| Crystal | Case | Functional | Remark | Molecular adsorption energy, E(surface + molecule) − E(surface) − E(molecule) [eV] |
|---|---|---|---|---|
| amorphous SiO2 surface bearing 4.1 OH groups per nm² | dimethylbis(methylcyclopentadienyl)hafnium adsorbed on a full inhibitor layer of bis(dimethylamino)dimethylsilane (bound by SiMe2(NMe2)2 + H* → SiC4H12N* + C2H7N; 2.1 per nm²), less one molecule per cell,, 1.45 nm² supercell | HSE06-D3(BJ)//r2SCAN+rVV10 | not checked against measurements; one patch of a glass that a learned potential made; the reference layer relaxed to a lower form; the slab has a lower form | -1.02 |
| bare Ru(0001) | tetrakis(ethylmethylamido)hafnium adsorbed on a full inhibitor layer of butanethiol (bound by BuSH → C4H9S* + ½ H2; 5.7 per nm²), 1.57 nm² cell | r2SCAN+rVV10 | not checked against measurements | -0.68 |
| amorphous Al2O3 with 7.2 OH per nm² | H2 adsorbed on a full inhibitor layer of CF3COOH (bound by CF3COOH + OH* → C2O2F3* + H2O; 3.6 per nm²), 1.11 nm² cell | optB88-vdW//r2SCAN+rVV10 | r2SCAN+rVV10 missed its lab check on layers' densities and losses; one patch of a glass that a learned potential made; the slab has a lower form | -0.15 |
| pristine Cu(111) | RuO4 adsorbed, 0.88 nm² supercell | r2SCAN+rVV10 | - | -3.62 |